DFT results

formula & theory & remark & result \\
\hline
NbC(100) (Fm$\bar{3}$m)/Cu(111) (Fm$\bar{3}$m), fit 2 & r2SCAN+rVV10 & - & separation work 2.29 J/m²; minimum distance across the interface d$_{min}$ 2.04 Å; contact potential across the interface -1.31 eV \\
Sc$_{2}$O$_{2}$S(0001) (P6$_{3}$/mmc)/RbH(100) (Fm$\bar{3}$m) & r2SCAN+rVV10 & - & separation work 0.399 J/m²; minimum distance across the interface d$_{min}$ 2.04 Å; interface dipole (ID) 1.73 eV \\
V$_{3}$Sn(111) (Pm$\bar{3}$n)/Cu(111) (Fm$\bar{3}$m), fit 3 & r2SCAN+rVV10 & - & separation work 3.40 J/m²; minimum distance across the interface d$_{min}$ 2.45 Å; contact potential across the interface -0.958 eV \\
Fm-3m PbTe(100) on P42/mmc PtS(101) & r2SCAN+rVV10 & - & separation work 0.825 J/m²; minimum distance across the interface d$_{min}$ 2.68 Å; interface dipole (ID) -0.952 eV \\
Ti(0001)/SrF$_{2}$(110) stack & r2SCAN+rVV10 & this method failed a lab check: a work of adhesion's change between two substrates & ideal work of separation (W$_{sep}$) 0.960 J/m²; work of adhesion (lesser of the work of separation and twice the metal surface energy) 0.958 J/m²; wetting angle θ 127 deg \\
Na$_{2}$HgO$_{2}$(001) (I4/mmm)/GaSe(0001) (P$\bar{6}$m2) & r2SCAN+rVV10 & - & separation work 0.261 J/m²; minimum distance across the interface d$_{min}$ 3.04 Å; interface dipole (ID) -0.357 eV \\
Th(110) (Fm$\bar{3}$m)/Na$_{3}$As(10$\bar{1}$0) (P6$_{3}$/mmc), fit 2 & r2SCAN+rVV10 & this method failed a lab check: work of separation & separation work 0.765 J/m² \\
Sn(110) (I4$_{1}$/amd)/PtCoO$_{2}$(01$\bar{1}$2) (R$\bar{3}$m), fit 3 & r2SCAN+rVV10 & - & separation work 1.64 J/m²; minimum distance across the interface d$_{min}$ 2.16 Å; contact potential across the interface -0.510 eV \\
Nb$_{2}$AlC(0001) (P6$_{3}$/mmc)/LiF(100) (Fm$\bar{3}$m), fit 2 & r2SCAN+rVV10 & this method failed a lab check: work of separation & separation work 0.568 J/m² \\
Xe(100) (Fm$\bar{3}$m)/GaAs(100) (F$\bar{4}$3m), fit 2 & r2SCAN+rVV10 & - & separation work 0.156 J/m²; minimum distance across the interface d$_{min}$ 3.71 Å; interface dipole (ID) -0.282 eV \\
PtGe$_{2}$(101) (Pnnm)/InGaO$_{3}$(10$\bar{1}$0) (P6$_{3}$/mmc), fit 2 & r2SCAN+rVV10 & this method failed a lab check: work of separation & separation work 1.12 J/m² \\
Fm-3m TiN(100) on Pm-3m RuAl(100) & r2SCAN+rVV10 & - & separation work 5.40 J/m²; minimum distance across the interface d$_{min}$ 2.05 Å; contact potential across the interface -1.47 eV \\
I4/m Ti4O5(100) on Fm-3m Co2FeSi(111) & r2SCAN+rVV10 & - & separation work 4.02 J/m²; minimum distance across the interface d$_{min}$ 1.96 Å; contact potential across the interface -1.68 eV \\
GeSb$_{2}$Te$_{4}$(0001) (R$\bar{3}$m)/MgAl$_{2}$Se$_{4}$(0001) (R$\bar{3}$m) & r2SCAN+rVV10 & - & separation work 0.200 J/m²; minimum distance across the interface d$_{min}$ 3.71 Å; interface dipole (ID) 0.0975 eV \\
MgAg(110) (Pm$\bar{3}$m)/Mg$_{2}$PN$_{3}$(100) (Cmc2$_{1}$) & r2SCAN+rVV10 & this method failed a lab check: work of separation & separation work 1.05 J/m² \\
Pnma ZrPtGe(001) on Fm-3m Ag(111) & r2SCAN+rVV10 & - & separation work 2.37 J/m²; minimum distance across the interface d$_{min}$ 2.62 Å; contact potential across the interface -0.00914 eV \\
CaZnF$_{4}$(001) (I4$_{1}$/a)/Si(110) (Fd$\bar{3}$m), fit 4 & r2SCAN+rVV10 & - & separation work 1.31 J/m²; minimum distance across the interface d$_{min}$ 1.67 Å; interface dipole (ID) -0.574 eV \\
Pm-3m BaZrO3(100) on P42/ncm AuBr(001) & r2SCAN+rVV10 & - & separation work 0.376 J/m²; minimum distance across the interface d$_{min}$ 2.85 Å; interface dipole (ID) -1.06 eV \\
ScSb(100) (Fm$\bar{3}$m)/Na$_{2}$PtO$_{2}$(010) (Immm) & r2SCAN+rVV10 & this method failed a lab check: work of separation & separation work 0.919 J/m² \\
I4/mmm In(101) on Fd-3m Ti2C(110) & r2SCAN+rVV10 & - & separation work 3.38 J/m²; minimum distance across the interface d$_{min}$ 2.91 Å; contact potential across the interface 0.419 eV \\
Cd(0001) (P6$_{3}$/mmc)/SrZnO$_{2}$(001) (Pnma) & r2SCAN+rVV10 & this method failed a lab check: work of separation & separation work 0.872 J/m² \\
Pnma Sr3SiO(010) on R-3m BaSiF6(10-10) & r2SCAN+rVV10 & - & separation work 1.06 J/m²; minimum distance across the interface d$_{min}$ 2.47 Å; interface dipole (ID) -0.378 eV \\
LaOBr(001) (P4/nmm)/CaS(100) (Fm$\bar{3}$m), fit 2 & r2SCAN+rVV10 & - & separation work 0.224 J/m²; minimum distance across the interface d$_{min}$ 3.34 Å; interface dipole (ID) 0.0481 eV \\
P-3m1 HfSe2(0001) on C2/c LaNbO4(110) & r2SCAN+rVV10 & - & separation work 0.339 J/m²; minimum distance across the interface d$_{min}$ 2.90 Å; interface dipole (ID) 0.206 eV \\